Relaxed structures from a DFT study of the etch step (*Ge)Si(OH)3 + H2O(g) → *GeH + Si(OH)4(g) (H2O breaking the last Si-Ge back bond) on Ge(111), with one H on each top Ge atom

They can include metastable forms, forms that only their symmetry keeps from distorting, and reference structures, such as a clean host or a free molecule. Many lattices were held, and may come from another functional. Learned potentials proposed many of the starting structures, and made any amorphous part.

A slab (54 Ge, 20 H, 3 O and 1 Si atoms), relaxed in r2SCAN+rVV10 with the first 27 atoms held:
78
Lattice="11.9997 0 0 -5.9999 10.3921 0 0 0 25" pbc="T T F"
H 0 0 6
H 4 0 6
H 8 0 6
H -2 3.464 6
H 2 3.464 6
H 6 3.464 6
H -4 6.928 6
H 0 6.928 6
H 4 6.928 6
Ge 0 0 7.541
Ge 4 0 7.541
Ge 8 0 7.541
Ge -2 3.464 7.541
Ge 2 3.464 7.541
Ge 6 3.464 7.541
Ge -4 6.928 7.541
Ge 0 6.928 7.541
Ge 4 6.928 7.541
Ge 0 2.309 8.358
Ge 4 2.309 8.358
Ge 8 2.309 8.358
Ge -2 5.773 8.358
Ge 2 5.773 8.358
Ge 6 5.773 8.358
Ge -4 9.237 8.358
Ge 0 9.237 8.358
Ge 4 9.237 8.358
Ge 0.01 2.315 10.799
Ge 4.01 2.313 10.794
Ge 8.011 2.312 10.797
Ge -1.991 5.777 10.797
Ge 2.01 5.778 10.797
Ge 6.014 5.778 10.796
Ge -3.988 9.242 10.796
Ge 0.01 9.242 10.793
Ge 4.015 9.239 10.798
Ge 2.013 1.159 11.615
Ge 6.012 1.158 11.612
Ge 10.013 1.156 11.616
Ge 0.011 4.624 11.621
Ge 4.014 4.622 11.607
Ge 8.012 4.621 11.62
Ge -1.987 8.087 11.613
Ge 2.011 8.088 11.611
Ge 6.017 8.085 11.62
Ge 4.015 4.634 14.047
Ge 2.006 1.148 14.06
Ge 6.005 1.163 14.055
Ge 10.012 1.155 14.061
Ge 0.001 4.627 14.067
Ge 8.007 4.625 14.065
Ge -1.995 8.085 14.054
Ge 2.011 8.078 14.053
Ge 6.006 8.08 14.065
Ge 4.012 0 14.843
Ge -1.995 3.462 14.85
Ge 2.013 3.467 14.817
Ge 6.007 3.469 14.847
Ge 0.005 6.938 14.848
Ge 2.006 10.391 14.832
Ge -3.989 6.932 14.853
Ge 4.007 6.933 14.87
Ge -5.993 10.388 14.853
H 0.014 0 16.401
H 7.995 0.001 16.388
H -1.99 3.458 16.401
H 2.02 3.459 16.38
H 6 3.453 16.395
H -3.963 6.938 16.4
H 0 6.942 16.398
H -1.986 10.39 16.394
Si 3.945 6.879 17.241
H 2.455 5.185 17.382
O 5.379 6.228 17.673
O 2.634 6.05 17.768
O 3.855 8.358 17.93
H 2.996 8.79 17.937
H 5.664 6.33 18.586

A slab (54 Ge, 20 H, 3 O and 1 Si atoms), relaxed in r2SCAN+rVV10 with the first 27 atoms held:
78
Lattice="11.9997 0 0 -5.9999 10.3921 0 0 0 25" pbc="T T F"
H 0 0 6
H 4 0 6
H 8 0 6
H -2 3.464 6
H 2 3.464 6
H 6 3.464 6
H -4 6.928 6
H 0 6.928 6
H 4 6.928 6
Ge 0 0 7.541
Ge 4 0 7.541
Ge 8 0 7.541
Ge -2 3.464 7.541
Ge 2 3.464 7.541
Ge 6 3.464 7.541
Ge -4 6.928 7.541
Ge 0 6.928 7.541
Ge 4 6.928 7.541
Ge 0 2.309 8.358
Ge 4 2.309 8.358
Ge 8 2.309 8.358
Ge -2 5.773 8.358
Ge 2 5.773 8.358
Ge 6 5.773 8.358
Ge -4 9.237 8.358
Ge 0 9.237 8.358
Ge 4 9.237 8.358
Ge 0.016 2.31 10.798
Ge 4.017 2.307 10.794
Ge 8.018 2.311 10.798
Ge -1.98 5.774 10.796
Ge 2.016 5.774 10.796
Ge 6.017 5.774 10.796
Ge -3.983 9.236 10.793
Ge 0.021 9.238 10.795
Ge 4.017 9.238 10.798
Ge 2.018 1.152 11.609
Ge 6.019 1.154 11.615
Ge 10.019 1.153 11.621
Ge 0.02 4.618 11.62
Ge 4.018 4.616 11.607
Ge 8.021 4.62 11.615
Ge -1.98 8.084 11.609
Ge 2.02 8.082 11.617
Ge 6.019 8.082 11.613
Ge 4.006 4.627 14.047
Ge -1.982 8.077 14.049
Ge 6.016 1.142 14.06
Ge 10.012 1.149 14.068
Ge 2.018 1.155 14.05
Ge 0.015 4.618 14.065
Ge 8.021 4.619 14.06
Ge 2.015 8.074 14.061
Ge 6.006 8.067 14.056
Ge -1.983 3.458 14.85
Ge 2.017 3.46 14.844
Ge 6.011 3.462 14.818
Ge -3.982 6.929 14.842
Ge -5.979 10.382 14.832
Ge -1.988 10.384 14.839
Ge 0.014 6.926 14.852
Ge 4.009 6.924 14.874
Ge 2.016 10.381 14.854
H 2.027 3.446 16.393
H -1.986 3.46 16.401
H 6.007 3.46 16.381
H -3.972 6.932 16.392
H -0.008 6.934 16.398
H -5.96 10.388 16.388
H -1.99 10.382 16.39
H 2.01 10.384 16.402
Si 4.078 6.89 17.246
H 5.556 5.187 17.385
O 2.644 6.256 17.7
O 5.385 6.054 17.771
O 4.185 8.377 17.917
H 5.036 8.823 17.874
H 2.38 6.35 18.621

A slab (54 Ge, 20 H, 3 O and 1 Si atoms), relaxed in r2SCAN+rVV10 with the first 27 atoms held:
78
Lattice="11.9997 0 0 -5.9999 10.3921 0 0 0 25" pbc="T T F"
H 0 0 6
H 4 0 6
H 8 0 6
H -2 3.464 6
H 2 3.464 6
H 6 3.464 6
H -4 6.928 6
H 0 6.928 6
H 4 6.928 6
Ge 0 0 7.541
Ge 4 0 7.541
Ge 8 0 7.541
Ge -2 3.464 7.541
Ge 2 3.464 7.541
Ge 6 3.464 7.541
Ge -4 6.928 7.541
Ge 0 6.928 7.541
Ge 4 6.928 7.541
Ge 0 2.309 8.358
Ge 4 2.309 8.358
Ge 8 2.309 8.358
Ge -2 5.773 8.358
Ge 2 5.773 8.358
Ge 6 5.773 8.358
Ge -4 9.237 8.358
Ge 0 9.237 8.358
Ge 4 9.237 8.358
Ge 0.013 2.312 10.796
Ge 4.012 2.31 10.794
Ge 8.015 2.308 10.796
Ge -1.986 5.775 10.796
Ge 2.012 5.777 10.796
Ge 6.013 5.778 10.796
Ge -3.987 9.239 10.796
Ge 0.017 9.24 10.796
Ge 4.019 9.239 10.797
Ge 2.015 1.156 11.612
Ge 6.015 1.157 11.614
Ge 10.017 1.155 11.617
Ge 0.014 4.62 11.616
Ge 4.014 4.619 11.605
Ge 8.014 4.619 11.609
Ge -1.983 8.085 11.612
Ge 2.019 8.086 11.616
Ge 6.018 8.084 11.622
Ge 3.996 4.633 14.044
Ge 6.013 1.147 14.058
Ge 2.008 1.151 14.054
Ge 10.014 1.15 14.062
Ge 0.007 4.613 14.061
Ge 8.013 4.623 14.052
Ge -1.99 8.082 14.056
Ge 2.023 8.08 14.061
Ge 6.003 8.079 14.068
Ge -1.994 3.459 14.845
Ge 2.01 3.459 14.841
Ge 6.002 3.468 14.813
Ge -3.99 6.928 14.845
Ge 0.015 6.926 14.833
Ge -1.99 10.39 14.841
Ge 4.013 6.925 14.885
Ge -5.986 10.389 14.851
Ge 2.016 10.388 14.851
H 0.023 0.016 16.398
H -1.998 3.459 16.396
H 2.015 3.46 16.391
H 6.006 3.474 16.376
H -3.978 6.912 16.395
H 0.002 6.916 16.389
H -1.988 10.39 16.392
H 2.015 10.389 16.4
Si 3.985 6.859 17.267
H 4.734 4.729 17.399
O 5.218 7.828 17.721
O 4.093 5.319 17.813
H 1.839 6.921 17.927
O 2.623 7.478 17.926
H 5.246 8.116 18.639

A slab (54 Ge, 20 H, 3 O and 1 Si atoms), relaxed in r2SCAN+rVV10 with the first 27 atoms held:
78
Lattice="11.9997 0 0 -5.9999 10.3921 0 0 0 25" pbc="T T F"
H 0 0 6
H 4 0 6
H 8 0 6
H -2 3.464 6
H 2 3.464 6
H 6 3.464 6
H -4 6.928 6
H 0 6.928 6
H 4 6.928 6
Ge 0 0 7.541
Ge 4 0 7.541
Ge 8 0 7.541
Ge -2 3.464 7.541
Ge 2 3.464 7.541
Ge 6 3.464 7.541
Ge -4 6.928 7.541
Ge 0 6.928 7.541
Ge 4 6.928 7.541
Ge 0 2.309 8.358
Ge 4 2.309 8.358
Ge 8 2.309 8.358
Ge -2 5.773 8.358
Ge 2 5.773 8.358
Ge 6 5.773 8.358
Ge -4 9.237 8.358
Ge 0 9.237 8.358
Ge 4 9.237 8.358
Ge 0.01 2.322 10.797
Ge 4.008 2.32 10.796
Ge 8.009 2.316 10.796
Ge -1.99 5.782 10.797
Ge 2.012 5.785 10.797
Ge 6.007 5.779 10.796
Ge -3.989 9.25 10.795
Ge 0.009 9.247 10.796
Ge 4.009 9.246 10.796
Ge 2.01 1.165 11.615
Ge 6.008 1.163 11.611
Ge 10.012 1.163 11.614
Ge 0.013 4.63 11.618
Ge 4.009 4.626 11.619
Ge 8.011 4.626 11.614
Ge -1.991 8.091 11.615
Ge 2.01 8.093 11.616
Ge 6.013 8.091 11.605
Ge 5.988 8.077 14.043
Ge 2.013 1.169 14.06
Ge 6.009 1.164 14.052
Ge 9.999 1.161 14.059
Ge 0.013 4.621 14.062
Ge 4.009 4.632 14.063
Ge 8.006 4.618 14.058
Ge -1.984 8.094 14.062
Ge 2.021 8.085 14.06
Ge 0.009 0 14.821
Ge 4.012 0.01 14.843
Ge 8.002 0.003 14.844
Ge -1.989 3.47 14.843
Ge 6.006 3.468 14.847
Ge -3.994 6.936 14.822
Ge 0.017 6.931 14.843
Ge 2.014 3.474 14.859
Ge 4.007 6.928 14.89
H 4.014 0.006 16.393
H 7.998 0.009 16.393
H -1.991 3.465 16.394
H 2.01 3.461 16.406
H 6.017 3.453 16.395
H -4.004 6.935 16.384
H 0.008 6.932 16.397
H 6.006 10.376 16.384
H 6.265 6.312 17.334
Si 4.115 6.983 17.271
H 4.659 9.18 17.375
O 5.421 6.141 17.765
O 4.055 8.54 17.769
O 2.857 6.212 17.956
H 2.067 6.733 18.117

A slab (54 Ge, 20 H, 3 O and 1 Si atoms), relaxed in r2SCAN+rVV10 with the first 27 atoms held:
78
Lattice="11.9997 0 0 -5.9999 10.3921 0 0 0 27.5" pbc="T T F"
H 0 0 6
H 4 0 6
H 8 0 6
H -2 3.464 6
H 2 3.464 6
H 6 3.464 6
H -4 6.928 6
H 0 6.928 6
H 4 6.928 6
Ge 0 0 7.541
Ge 4 0 7.541
Ge 8 0 7.541
Ge -2 3.464 7.541
Ge 2 3.464 7.541
Ge 6 3.464 7.541
Ge -4 6.928 7.541
Ge 0 6.928 7.541
Ge 4 6.928 7.541
Ge 0 2.309 8.358
Ge 4 2.309 8.358
Ge 8 2.309 8.358
Ge -2 5.773 8.358
Ge 2 5.773 8.358
Ge 6 5.773 8.358
Ge -4 9.237 8.358
Ge 0 9.237 8.358
Ge 4 9.237 8.358
Ge -0.003 2.31 10.796
Ge 3.997 2.31 10.792
Ge 8.002 2.312 10.796
Ge -2.002 5.774 10.796
Ge 1.998 5.775 10.794
Ge 6.003 5.775 10.796
Ge -4.003 9.238 10.794
Ge -0.002 9.24 10.791
Ge 4.004 9.236 10.796
Ge 1.999 1.155 11.612
Ge 6 1.158 11.605
Ge 10.001 1.152 11.618
Ge 0 4.618 11.617
Ge 4.002 4.619 11.603
Ge 8.001 4.618 11.625
Ge -2 8.085 11.607
Ge 2 8.086 11.604
Ge 6.003 8.08 11.624
Ge 6.002 1.161 14.046
Ge 4.01 4.628 14.043
Ge -2.001 8.079 14.046
Ge 2.011 8.071 14.044
Ge 2.001 1.144 14.056
Ge 10.006 1.152 14.064
Ge -0.004 4.62 14.062
Ge 8.001 4.623 14.071
Ge 5.999 8.077 14.068
Ge 2.01 3.463 14.817
Ge 0.003 6.933 14.836
Ge -1.989 10.387 14.832
Ge 2 10.384 14.825
Ge -1.999 3.461 14.854
Ge 6.001 3.463 14.852
Ge -3.994 6.931 14.859
Ge 4.004 6.925 14.866
Ge -5.997 10.386 14.858
H 0.013 0.002 16.406
H 5.99 3.443 16.4
H -1.99 3.456 16.404
H 2.018 3.457 16.38
H -3.961 6.942 16.405
H -0.001 6.941 16.386
H -1.984 10.384 16.383
H 1.984 10.385 16.382
Si 3.954 6.875 17.233
H 2.47 5.177 17.382
O 5.394 6.229 17.654
O 2.652 6.04 17.772
O 3.863 8.354 17.922
H 3.004 8.786 17.929
H 5.68 6.322 18.569

A slab (54 Ge, 22 H, 4 O and 1 Si atoms), relaxed in r2SCAN+rVV10 with the first 27 atoms held:
81
Lattice="11.9997 0 0 -5.9999 10.3921 0 0 0 27.5" pbc="T T F"
H 0 0 6
H 4 0 6
H 8 0 6
H -2 3.464 6
H 2 3.464 6
H 6 3.464 6
H -4 6.928 6
H 0 6.928 6
H 4 6.928 6
Ge 0 0 7.541
Ge 4 0 7.541
Ge 8 0 7.541
Ge -2 3.464 7.541
Ge 2 3.464 7.541
Ge 6 3.464 7.541
Ge -4 6.928 7.541
Ge 0 6.928 7.541
Ge 4 6.928 7.541
Ge 0 2.309 8.358
Ge 4 2.309 8.358
Ge 8 2.309 8.358
Ge -2 5.773 8.358
Ge 2 5.773 8.358
Ge 6 5.773 8.358
Ge -4 9.237 8.358
Ge 0 9.237 8.358
Ge 4 9.237 8.358
Ge -0.001 2.31 10.794
Ge 4 2.313 10.795
Ge 8.002 2.32 10.799
Ge -2.008 5.768 10.799
Ge 2.004 5.768 10.795
Ge 6.006 5.773 10.805
Ge -4.004 9.239 10.794
Ge 0.001 9.236 10.782
Ge 4.007 9.237 10.796
Ge 6.004 1.149 11.59
Ge 2.002 1.156 11.612
Ge 10 1.155 11.612
Ge 0 4.619 11.611
Ge 4.007 4.62 11.629
Ge -1.997 8.084 11.591
Ge 2.002 8.081 11.593
Ge 6.004 8.081 11.632
Ge 7.999 4.62 11.66
Ge 5.998 1.15 14.021
Ge -1.997 8.08 14.021
Ge 2.014 8.06 14.028
Ge 2.006 1.152 14.057
Ge 10.01 1.161 14.057
Ge -0.005 4.618 14.055
Ge 4.015 4.621 14.078
Ge 7.997 4.622 14.123
Ge 6.01 8.084 14.081
Ge 2.003 3.468 14.834
Ge 0 6.931 14.825
Ge -1.987 10.382 14.823
Ge 2.001 10.38 14.797
Ge 0.006 0.005 14.856
Ge 6 3.431 14.862
Ge -1.994 3.461 14.87
Ge -3.977 6.946 14.865
Ge 4.011 6.932 14.877
H 0.013 0.023 16.405
H 5.95 3.271 16.393
H -1.957 3.441 16.419
H 1.994 3.463 16.395
H -0.008 6.94 16.375
H -3.869 7.054 16.4
H -1.973 10.38 16.374
H 1.99 10.376 16.362
Si 3.827 7.027 17.247
H 2.236 8.626 17.279
H 3.04 4.967 17.714
O 6.763 5.292 17.67
O 2.478 7.811 17.736
H 6.633 6.238 17.818
O 5.183 7.755 17.827
H 5.904 4.924 17.915
O 3.786 5.537 17.933
H 5.089 8.213 18.669

A slab (54 Ge, 22 H, 4 O and 1 Si atoms), relaxed in r2SCAN+rVV10 with the first 27 atoms held:
81
Lattice="11.9997 0 0 -5.9999 10.3921 0 0 0 27.5" pbc="T T F"
H 0 0 6
H 4 0 6
H 8 0 6
H -2 3.464 6
H 2 3.464 6
H 6 3.464 6
H -4 6.928 6
H 0 6.928 6
H 4 6.928 6
Ge 0 0 7.541
Ge 4 0 7.541
Ge 8 0 7.541
Ge -2 3.464 7.541
Ge 2 3.464 7.541
Ge 6 3.464 7.541
Ge -4 6.928 7.541
Ge 0 6.928 7.541
Ge 4 6.928 7.541
Ge 0 2.309 8.358
Ge 4 2.309 8.358
Ge 8 2.309 8.358
Ge -2 5.773 8.358
Ge 2 5.773 8.358
Ge 6 5.773 8.358
Ge -4 9.237 8.358
Ge 0 9.237 8.358
Ge 4 9.237 8.358
Ge 0 2.307 10.795
Ge 4.001 2.309 10.792
Ge 8.001 2.308 10.795
Ge -2.001 5.773 10.795
Ge 1.999 5.774 10.794
Ge 6.001 5.773 10.794
Ge -4 9.238 10.794
Ge -0.001 9.238 10.794
Ge 4 9.239 10.795
Ge 2.003 1.154 11.613
Ge 6.001 1.154 11.614
Ge 10.001 1.154 11.619
Ge 0.001 4.616 11.611
Ge 4.001 4.617 11.606
Ge 8.001 4.616 11.615
Ge -2 8.082 11.613
Ge 2 8.083 11.612
Ge 6.001 8.083 11.611
Ge 4.001 4.612 14.046
Ge 2.007 1.153 14.057
Ge 6.005 1.152 14.057
Ge 9.997 1.153 14.065
Ge -0.002 4.613 14.053
Ge 8.001 4.616 14.06
Ge -2.002 8.084 14.057
Ge 2.001 8.087 14.055
Ge 6.005 8.082 14.055
Ge 0.004 0.001 14.839
Ge 2.001 3.464 14.841
Ge 6.001 3.461 14.844
Ge -3.998 6.924 14.849
Ge 0.001 6.923 14.831
Ge 4.003 6.92 14.82
Ge 4.007 -0.001 14.851
Ge 8.001 -0.001 14.861
Ge -1.999 3.461 14.852
H 0.03 0.008 16.39
H -1.991 3.462 16.401
H 2.012 3.475 16.392
H 5.995 3.464 16.393
H -0.004 6.916 16.384
H 4.014 6.894 16.366
H 7.999 6.925 16.399
H -1.985 10.386 16.402
H 1.997 10.387 16.407
H 1.92 7.413 17.488
H 4.984 8.994 17.847
O 4.153 9.27 18.241
O 1.905 7.739 18.392
O 4.373 6.858 19.131
Si 3.334 8.124 19.066
H 4.063 6.05 19.546
O 2.875 8.673 20.525
H 3.552 9.082 21.067

A slab (54 Ge, 22 H, 4 O and 1 Si atoms), relaxed in r2SCAN+rVV10 with the first 27 atoms held:
81
Lattice="11.9997 0 0 -5.9999 10.3921 0 0 0 27.5" pbc="T T F"
H 0 0 6
H 4 0 6
H 8 0 6
H -2 3.464 6
H 2 3.464 6
H 6 3.464 6
H -4 6.928 6
H 0 6.928 6
H 4 6.928 6
Ge 0 0 7.541
Ge 4 0 7.541
Ge 8 0 7.541
Ge -2 3.464 7.541
Ge 2 3.464 7.541
Ge 6 3.464 7.541
Ge -4 6.928 7.541
Ge 0 6.928 7.541
Ge 4 6.928 7.541
Ge 0 2.309 8.358
Ge 4 2.309 8.358
Ge 8 2.309 8.358
Ge -2 5.773 8.358
Ge 2 5.773 8.358
Ge 6 5.773 8.358
Ge -4 9.237 8.358
Ge 0 9.237 8.358
Ge 4 9.237 8.358
Ge 0 2.308 10.796
Ge 4 2.307 10.792
Ge 8.003 2.309 10.796
Ge -2.004 5.77 10.795
Ge 2.001 5.774 10.795
Ge 6.003 5.775 10.796
Ge -4.002 9.24 10.794
Ge 0 9.233 10.792
Ge 4.003 9.237 10.798
Ge 6.002 1.15 11.603
Ge 2.002 1.155 11.619
Ge 10.004 1.154 11.622
Ge 0.001 4.618 11.61
Ge 4.004 4.614 11.604
Ge 8 4.616 11.624
Ge -2.003 8.081 11.602
Ge 2.001 8.082 11.612
Ge 6.005 8.083 11.621
Ge 6.003 1.153 14.043
Ge 4.012 4.624 14.044
Ge -2.011 8.076 14.042
Ge 1.997 1.142 14.065
Ge 10.005 1.149 14.068
Ge -0.008 4.613 14.053
Ge 7.996 4.616 14.072
Ge 2.012 8.072 14.056
Ge 5.997 8.075 14.066
Ge 2.007 3.465 14.819
Ge -0.005 6.927 14.821
Ge -1.989 10.383 14.83
Ge 1.999 10.386 14.836
Ge 5.998 3.454 14.853
Ge 9.997 3.458 14.855
Ge -3.999 6.925 14.858
Ge 4.006 6.92 14.87
Ge 5.999 10.382 14.864
H 7.982 0.01 16.387
H 5.99 3.431 16.4
H -1.985 3.463 16.405
H 2.01 3.468 16.381
H -3.963 6.939 16.405
H -0.038 6.918 16.375
H -5.989 10.388 16.411
H -1.974 10.371 16.384
Si 3.967 6.894 17.235
H 2.471 5.196 17.422
O 5.367 6.163 17.656
O 2.62 6.087 17.759
O 3.882 8.367 17.904
H 0.559 8.813 17.921
H 2.976 8.66 18.14
H 1.27 7.511 18.315
H 5.697 6.323 18.546
O 1.22 8.457 18.524

A slab (54 Ge, 22 H, 4 O and 1 Si atoms), relaxed in r2SCAN+rVV10 with the first 27 atoms held:
81
Lattice="11.9997 0 0 -5.9999 10.3921 0 0 0 27.5" pbc="T T F"
H 0 0 6
H 4 0 6
H 8 0 6
H -2 3.464 6
H 2 3.464 6
H 6 3.464 6
H -4 6.928 6
H 0 6.928 6
H 4 6.928 6
Ge 0 0 7.541
Ge 4 0 7.541
Ge 8 0 7.541
Ge -2 3.464 7.541
Ge 2 3.464 7.541
Ge 6 3.464 7.541
Ge -4 6.928 7.541
Ge 0 6.928 7.541
Ge 4 6.928 7.541
Ge 0 2.309 8.358
Ge 4 2.309 8.358
Ge 8 2.309 8.358
Ge -2 5.773 8.358
Ge 2 5.773 8.358
Ge 6 5.773 8.358
Ge -4 9.237 8.358
Ge 0 9.237 8.358
Ge 4 9.237 8.358
Ge 0.001 2.309 10.795
Ge 4.001 2.312 10.793
Ge 8 2.307 10.793
Ge -2.001 5.771 10.795
Ge 2.006 5.768 10.796
Ge 5.998 5.774 10.797
Ge -3.999 9.238 10.796
Ge 0 9.234 10.792
Ge 4.006 9.233 10.794
Ge 10.001 1.15 11.607
Ge 2.004 1.155 11.611
Ge 5.999 1.15 11.605
Ge 0.003 4.618 11.612
Ge 4.005 4.615 11.628
Ge 7.999 4.615 11.611
Ge -1.998 8.08 11.613
Ge 2.003 8.079 11.602
Ge 6.005 8.081 11.622
Ge 5.996 1.157 14.044
Ge 10.004 1.15 14.05
Ge 2.023 8.073 14.042
Ge 2.003 1.154 14.053
Ge 0.005 4.608 14.056
Ge 4.003 4.623 14.074
Ge 7.994 4.615 14.054
Ge -2.006 8.081 14.059
Ge 5.995 8.074 14.066
Ge 9.997 3.46 14.835
Ge 0.01 6.927 14.816
Ge -5.993 10.388 14.839
Ge -1.996 10.39 14.843
Ge 1.996 10.388 14.818
Ge 2.005 3.459 14.853
Ge 6.003 3.457 14.856
Ge 4.005 6.922 14.884
Ge 7.998 6.92 14.853
H 0.014 0.021 16.389
H 4.013 0 16.393
H 7.973 0.008 16.372
H 6.03 3.431 16.403
H 10.003 3.449 16.388
H 1.989 3.45 16.402
H -3.991 6.912 16.401
H 0.023 6.924 16.379
Si 3.995 6.973 17.261
H 1.769 7.381 17.454
O 4.123 5.403 17.696
O 2.61 7.698 17.805
H 9.85 0.494 17.899
O 5.211 7.827 17.906
H 4.987 8.755 18.136
H 3.126 9.604 18.332
O 3.908 10.149 18.516
H 4.425 5.22 18.592

A slab (54 Ge, 22 H, 4 O and 1 Si atoms), relaxed in r2SCAN+rVV10 with the first 27 atoms held:
81
Lattice="11.9997 0 0 -5.9999 10.3921 0 0 0 27.5" pbc="T T F"
H 0 0 6
H 4 0 6
H 8 0 6
H -2 3.464 6
H 2 3.464 6
H 6 3.464 6
H -4 6.928 6
H 0 6.928 6
H 4 6.928 6
Ge 0 0 7.541
Ge 4 0 7.541
Ge 8 0 7.541
Ge -2 3.464 7.541
Ge 2 3.464 7.541
Ge 6 3.464 7.541
Ge -4 6.928 7.541
Ge 0 6.928 7.541
Ge 4 6.928 7.541
Ge 0 2.309 8.358
Ge 4 2.309 8.358
Ge 8 2.309 8.358
Ge -2 5.773 8.358
Ge 2 5.773 8.358
Ge 6 5.773 8.358
Ge -4 9.237 8.358
Ge 0 9.237 8.358
Ge 4 9.237 8.358
Ge 0 2.315 10.796
Ge 4.002 2.312 10.792
Ge 7.998 2.308 10.793
Ge -1.997 5.77 10.796
Ge 1.999 5.78 10.797
Ge 6.001 5.777 10.795
Ge -4.001 9.236 10.793
Ge 0.006 9.23 10.795
Ge 3.999 9.234 10.798
Ge 6.001 1.147 11.606
Ge 2.003 1.156 11.599
Ge 10.001 1.154 11.607
Ge 0.006 4.621 11.626
Ge 4 4.62 11.607
Ge 8.001 4.618 11.611
Ge -1.998 8.081 11.607
Ge 2.004 8.082 11.635
Ge 6.003 8.084 11.62
Ge 6.006 1.137 14.048
Ge 2.006 1.163 14.037
Ge 9.993 1.157 14.049
Ge 3.999 4.636 14.047
Ge -1.996 8.071 14.048
Ge 0.006 4.621 14.073
Ge 8.008 4.622 14.054
Ge 2.015 8.069 14.084
Ge 5.996 8.068 14.064
Ge 0.003 0.004 14.81
Ge -1.995 3.461 14.846
Ge 2.012 3.464 14.847
Ge 6.001 3.454 14.804
Ge -2.003 10.383 14.824
Ge -3.994 6.925 14.853
Ge 0.001 6.929 14.861
Ge 4.011 6.925 14.902
Ge 2.008 10.384 14.855
H 8.006 0.014 16.405
H 0.001 0.066 16.365
H 2.027 3.44 16.398
H 6.005 3.418 16.367
H 9.996 3.452 16.396
H -3.979 6.914 16.399
H -0.035 6.935 16.408
H -2.01 10.387 16.38
H 5.34 4.935 17.276
Si 4.122 6.851 17.277
H -4.658 9.616 17.638
O 5.26 5.772 17.749
O 2.595 6.456 17.717
O 4.505 8.265 17.972
H 5.456 8.466 18.092
O -4.815 8.88 18.243
H 2.336 6.682 18.616
H -4.503 9.183 19.102

A slab (54 Ge, 22 H, 4 O and 1 Si atoms), relaxed in r2SCAN+rVV10 with the first 27 atoms held:
81
Lattice="11.9997 0 0 -5.9999 10.3921 0 0 0 27.5" pbc="T T F"
H 0 0 6
H 4 0 6
H 8 0 6
H -2 3.464 6
H 2 3.464 6
H 6 3.464 6
H -4 6.928 6
H 0 6.928 6
H 4 6.928 6
Ge 0 0 7.541
Ge 4 0 7.541
Ge 8 0 7.541
Ge -2 3.464 7.541
Ge 2 3.464 7.541
Ge 6 3.464 7.541
Ge -4 6.928 7.541
Ge 0 6.928 7.541
Ge 4 6.928 7.541
Ge 0 2.309 8.358
Ge 4 2.309 8.358
Ge 8 2.309 8.358
Ge -2 5.773 8.358
Ge 2 5.773 8.358
Ge 6 5.773 8.358
Ge -4 9.237 8.358
Ge 0 9.237 8.358
Ge 4 9.237 8.358
Ge 0 2.313 10.797
Ge 4 2.315 10.797
Ge 8 2.317 10.798
Ge -2.006 5.768 10.797
Ge 2.001 5.77 10.794
Ge 6.004 5.768 10.797
Ge -3.998 9.243 10.792
Ge 0.002 9.237 10.785
Ge 4.002 9.24 10.792
Ge 2.002 1.159 11.619
Ge 6.002 1.151 11.6
Ge 10 1.156 11.614
Ge 0 4.619 11.619
Ge 4.001 4.622 11.626
Ge 8 4.619 11.647
Ge -1.996 8.082 11.594
Ge 2.002 8.081 11.595
Ge 6.005 8.081 11.598
Ge 5.994 1.151 14.037
Ge -1.998 8.081 14.028
Ge 2.012 8.063 14.031
Ge 6.002 8.066 14.036
Ge 2.011 1.159 14.066
Ge 10 1.163 14.061
Ge -0.008 4.616 14.063
Ge 4.005 4.627 14.073
Ge 7.991 4.618 14.104
Ge -3.986 6.942 14.849
Ge 0.001 6.931 14.828
Ge -1.991 10.379 14.837
Ge 1.998 10.378 14.809
Ge 6.003 10.38 14.816
Ge 5.992 3.443 14.857
Ge 2 3.472 14.852
Ge 9.998 3.464 14.871
Ge 4.008 6.937 14.874
H -1.981 3.45 16.419
H 5.964 3.357 16.396
H 1.993 3.465 16.407
H 0.005 6.945 16.377
H -3.929 7.031 16.387
H -1.98 10.371 16.387
H 1.995 10.369 16.37
H 6 10.367 16.379
Si 4.008 7.044 17.26
H 2.34 8.579 17.345
H 5.695 8.54 17.392
O 5.409 7.71 17.792
O 2.66 7.792 17.799
O 7.034 5.221 17.975
O 4.041 5.563 17.953
H 3.192 5.126 18.071
H 6.837 6.163 18.07
H 6.18 4.822 18.178
